formula; case; method; remark; result
reaction Ru(EtCp)(dmpd)* → Ru(dmpd)* + (EtCp)* on Ru(0001) precovered with 5.0 O per nm²; 1.59 nm² cell, dmpd: 2,4-dimethylpentadienyl; RPBE//rev-vdW-DF2; "the saddle is mainly another motion than the bond's breaking; the reactant is unbound in this method, so this means little"; energy barrier for the surface reaction from the adsorbed initial state 2.07 eV
the reaction CH3N(C)CH2* → CH3NC* + CH2* on Ir(111); -; rev-vdW-DF2; "this method missed its lab check; the barrier may be too low, as DFT didn't follow the whole path"; energy barrier for the surface reaction from the adsorbed initial state 0.86 eV
reaction MoCpN* → MoN* + (Cp)* on Mo(110); -; RPBE//rev-vdW-DF2; -; energy barrier for the surface reaction from the adsorbed initial state 0.91 eV
CH3NH2* → CH3* + NH2* on Si-terminated tetragonal MoSi2(112); -; rev-vdW-DF2; this method missed its lab check; "energy barrier for the surface reaction from the adsorbed initial state 1.65 eV; transition-state level on the energy profile, with the gas-phase reactant as zero 0.40 eV"